Calculated properties

r²SCAN gives NaGdP₂S₆ in P1̄ an electron DOS mass m_de of 21 m0, an electron effective density of states (Nc) at 300 K of 2.4e+21 cm^-3, a spacing of the two lowest conduction bands in the spin channel of the CBM of 0.00 eV, an energy distance to the bottom of the conduction band of opposite spin of 0.26 eV, a hole effective mass m_h* of 2.1 m0 and a m*_DOS,h of 3.3 m0.